First-principles data

Formula; Symmetry; Functional; Eg^dir (evGW₀) [eV]
Ca2 Se4 Sn1; Cmmm; evGW0 from r2SCAN; 1.82
As1 Cd1 P1; C2; evGW0 from r2SCAN; 1.88